Calculated properties

When ordered Sn$_{0.5}$Ge$_{0.5}$O$_2$ (Cmmm) is calculated with DFT (r2SCAN), the ω$_{LO}$,max is 821 cm^-1.

We ran DFT (r2SCAN) on Ag$_6$SeSF$_2$ (P1) and found that its ω$_{LO}$,max is 303 cm^-1.

When MgIn2Se4 (R-3m) is calculated with r²SCAN and r²SCAN+rVV10, the ω$_{LO}$,max is 291 cm^-1.

When Ba2InO3Cl (P4/nmm) is calculated with DFT (r2SCAN), the ω$_{LO}$,max is 615 cm^-1.

We ran DFT (r2SCAN) on the potassium lanthanum palladium oxide KLaPdO$_3$ (C2/m) and found that its ω$_{LO}$,max is 689 cm^-1.

When MnS$_6$F$_2$ (C2/m) is calculated with r²SCAN+rVV10 and HSE06, the ω$_{LO}$,max is 473 cm^-1.

We ran r²SCAN+U and PBEsol+U on the cobalt germanide CoGe (Pnma) and found that its ω$_{LO}$,max is 307 cm^-1.

We ran DFT (r2SCAN) on ilmenite-type ZnTiO$_3$ (R$\bar{3}$) and found that its ω$_{LO}$,max is 765 cm^-1.